Formula  Space group  Case  Method  Remark  Result
TaIn2SbO8  #8  -  PBEsol  -  CBM effective mass 0.28 m_0
AlGaMgO4  #74  Bi incorporated on the Mg sublattice, sublattice concentration 1/4  PBEsol  doubtful: it includes the strain energy of another functional's geometry  ΔE_sub 7.1 eV
ZrGeO4  #88  (001) surface plane, 5.3-Å-thick slab  PBEsol  -  avg. NN distance rNN 1.843 Å; film thickness measured between the outermost atomic centers 4.374 Å; shortest interatomic contact 1.798 Å
WRhO2S2  #65  (010) surface plane, 4.0-Å-thick slab  PET-MAD-S 1.6 (machine-learned potential)  -  surface formation energy 1.7 J/m2
InGa2Al2Sb5  Cm  Te substituting for Sb (next to 1 Al and 3 In), 1 in 15  PBE  -  lattice parameter along the a axis 7.792 Å; length of lattice vector b 4.483 Å; c-axis length 18.35 Å; doped-site bond distance d_avg, averaged over the 4 nearest neighbours 2.880 Å; ΔV/V (per-atom volumes) 0.964 %
InGa5PAs5  P3m1  S substituting for As (site 4 of 5), 1 in 15  PBE  doubtful: it includes the strain energy of another functional's geometry  ΔE_sub 0.1 eV
rhombohedral graphite (C)  -  neutral C self-interstitial, 32-atom supercell, elemental reference states  r2SCAN+rVV10  doubtful: it includes the strain energy of another functional's geometry  formation enthalpy 7.4 eV
ScInAl2O6  P-3m1  Cl substituting for O (site 2 of 3), 1 in 24  LDA  doubtful: it includes the strain energy of another functional's geometry  ΔE_sub 5.7 eV
delta-Ni2Al3  #164  (0001) surface plane, 9.8-Å-thick slab  PBE+D2  -  DOS near EF (about ±0.2 eV) 0.249 states/eV per atom
β-Pd3Mg  -  Ce incorporated on the Mg sublattice, with 25% cerium  r²SCAN  -  lattice parameter along the a axis 3.981 Å; doped-site bond distance d_avg, averaged over the 12 nearest neighbours 2.850 Å; ΔV/V (per-atom volumes) 3.817 %
Cd2STe  R3m  (11-20) surface, 6.7 Å film  PBEsol  -  EA 4.1 eV
Zn2MgS3  -  thin (010)-oriented layer, parent-cubic {110} orientation, thickness of about 12 Å, with replacement of the outermost sulfur by tellurium  revPBE+D3(BJ)  -  ionization potential 4.4 eV
CSi3  #160  (11-20) surface plane, 6.6-Å-thick slab  LDA  doubtful: it includes the strain energy of another functional's geometry  surface formation energy 1.2 J/m2
Pd2NiTaTi2Ge3  #38  -  LDA  doubtful: it includes the strain energy of another functional's geometry  mixing energy relative to Ti2TaPd3Ge3 and Ti2TaNi3Ge3 in the Amm2 structure 2.2 meV/atom
TaHfSi2  #166  neutral Si self-interstitial, 28-atom host supercell  r2SCAN+rVV10  -  DOS near EF (about ±0.4 eV) 0.448 states/eV per atom
Ga3Pt2  #164  -  r²SCAN  -  formation energy from the elements -0.6 eV/atom